Calculated properties

We ran hybrid DFT (HSE06) on a neutral La_Ag center in ZnAg2La5 in #140 (cell size N_atoms = 32) and found that its electronic DOS in a window of about ±0.4 eV centered on the Fermi energy is 0.871 states/eV per atom.
When the (11-20) facet of GaCdAsS in #160 (film thickness 16.2 Å) is calculated with DFT (r2SCAN), the surface energy is 0.55 J m⁻².
We ran SevenNet-l3i5 (machine-learned potential) on O substituting for F (3-fold site) in Rb3LuF6 in C2/m (1 in 18) and found that its energy of substitution is 4.39 eV.
When the (100) surface of AlSnS2 in I4/mcm (7.8 Å film) is calculated with hybrid DFT (HSE06), the WF is 3.61 eV.
When a neutral H_i center in PbCs2Cl2At2 in #139 (cell size N_atoms = 35) is calculated with DFT-LDA, the total spin magnetic moment of the cell is 1 μ_B and the highest spin magnetic moment among all atomic sites is 0.661 μ_B.
When a neutral Cu interstitial in Mg3CdZn4S8 in Cm (32-atom cell) is calculated with DFT (r2SCAN), the maximum atomic displacement in the host lattice is 0.129 Å.
When the (11-20) facet of Al3CuPt in #156 (film thickness 8.4 Å) is calculated with DFT (PBEsol), the electronic DOS in a window of about ±0.2 eV centered on the Fermi energy is 0.288 states/eV per atom.
When a neutral V_Pt center (site 1 of 4) in AuPt9Nb2 in #123 (24-atom supercell, referenced to the pure elements) is calculated with DFT (PBEsol), the ΔEf is 1.32 eV.
We ran DFT (PBEsol) on the (110) facet of AgFeSc2 in #123 (film thickness 6.6 Å) (remark: doubtful) and found that its electronic DOS in a window of about ±0.2 eV centered on the Fermi energy is 1.132 states/eV per atom.
When the (101) facet of CdSe in #136 (film thickness 11.2 Å) is calculated with DFT (PBEsol), the computed direct band gap is 1.354 eV. As measured, bulk CdSe (hexagonal, P63mc) has a band gap of 1.7 eV.
We ran GW (G₀W₀@PBEsol) on Mg2CdZnO4 in Cm and found that its computed largest Eg near the Fermi energy is 2.518 eV and its computed energy separation between the highest filled and lowest empty states is 2.518 eV.
We ran PET-OMat-S (machine-learned potential) on Pb3Sn5S2Se2Te4 in #107 (remark: doubtful: the cell and its end members may not have kept one structure) and found that its energy of mixing ΔE_mix (reference states: Pb4SSeTe2 and Sn4SSeTe2, both in space group P4mm) is -3.382 meV/atom.
We ran DFT (PBEsol) on a C_O center (site 2 of 8) in triclinic TaBiO4 (C doping level: 3.12%) (remark: doubtful: two programs disagree under PBEsol) and found that its highest spin magnetic moment among all atomic sites is 0.953 μ_B.
When Pd6Se7Cl in P21/m (middle pair) is calculated with DFT (r2SCAN), the electronic DOS in a window of about ±0.4 eV centered on the Fermi energy is 0.529 states/eV per atom and the E_int of the pair (< 0 for attraction) is -0.009 eV.
When Cd substituting for Al (next to 1 Al) in Ca5Al4 in C2/m (1 in 16) is calculated with SG4 (remark: doubtful: it includes the strain energy of another functional's geometry), the energy of substitution is -0.18 eV.
We ran hybrid DFT (HSE06) on the (110) facet of Bi4SnSc5 in #87 (film thickness 6.6 Å) (remark: doubtful: it includes the strain energy of another functional's geometry) and found that its surface energy is 0.82 J m⁻².
When a neutral Ca_Ba center in AlCuCaBa in #160 (28-atom supercell, referenced to the pure elements) is calculated with DFT (PBEsol), the ΔEf is -0.07 eV.
When L12 Pd3V is calculated with PBEsol+DMFT, the max. long-lived d moment (PM state) is 1.715 μ_B and the highest instantaneous on-site magnetic moment of the d electrons is 2.435 μ_B.
When a Mo_La center in delafossite CuLaO2 (1 in every 13 substituted) is calculated with PBEsol+U (remark: doubtful: differences from other cells or methods may come from unequal k-meshes, smearings or other settings), the highest spin magnetic moment among all atomic sites is 2.307 μ_B.
When Fe substituting for Ni in Ni2As in Fm-3m (1 in 16) is calculated with mBEEF (remark: doubtful), the spin polarization ratio near the Fermi energy is -8.32 % and the total spin magnetic moment of the cell is 6.111 μ_B.
We ran mBEEF on W2ZrO8 in #164 (remark: doubtful) and found that its direction-averaged hole mass mh (harmonic mean) is 3.145 mₑ.
When the (111) facet of L12-ordered Cu3Ag (film thickness 8.6 Å) is calculated with DFT (PBEsol), the surface energy is 1.35 J m⁻².
We ran DFT (r2SCAN) on a C_B center (4-fold site) in VB3 in #12 (1 in every 18 substituted) and found that its cell length a is 7.535 Å, its lattice parameter b is 2.930 Å, its c-axis length is 5.896 Å, its mean dopant–neighbour distance over the 4 closest atoms is 1.751 Å and its volumetric strain based on volume per atom is -0.681 %.
When a neutral O_i center in W4TaN5 in #8 (30-atom supercell, referenced to the pure elements) is calculated with DFT (PBEsol), the ΔEf is 3.43 eV.
When Bi substituting for Ni in Ni3Si in Pm-3m (1 in 24) is calculated with DFT (r2SCAN), the electronic DOS in a window of about ±0.4 eV centered on the Fermi energy is 0.582 states/eV per atom.
We ran EAM (force field) on Ag2Pd5 in #15 (remark: without LO-TO splitting) and found that its highest Γ-point phonon frequency is 201 cm-1.
When AuSb3Se3 in P21/m is calculated with DFT (PBEsol), the electronic DOS in a window of about ±0.4 eV centered on the Fermi energy is 0.357 states/eV per atom.
When a neutral V_Se center in ordered PbS0.5Se0.5 in #123 (32-atom supercell, referenced to the pure elements) is calculated with SCAN (remark: doubtful: it includes the strain energy of another functional's geometry), the ΔEf is 2.32 eV.
We ran DFT (r2SCAN) on S substituting for O in Fr2VOF5 in I4mm (1 in 4) and found that its cell length a is 6.554 Å, its c-axis length is 9.243 Å, its mean separation between the doped site and its nearest neighbour (NN) is 2.096 Å and its volumetric strain based on volume per atom is 2.605 %.
We ran hybrid DFT (HSE06) on Al substituting for Hg (site 1 of 3) in Hg5Zn2Te7 in F222 (1 in 10) and found that its computed largest Eg near the Fermi energy is 0.328 eV and its computed energy separation between the highest filled and lowest empty states is 0.000 eV.
We ran hybrid DFT (HSE06) on a neutral Zn_Ca center in ZnCu4Ca2Ge3 in #115 (30-atom supercell, referenced to the pure elements) (remark: doubtful: it includes the strain energy of another functional's geometry) and found that its ΔEf is 2.75 eV.
When InRh2La2 in #127 is calculated with SOGGA, the electronic DOS in a window of about ±0.4 eV centered on the Fermi energy is 0.670 states/eV per atom.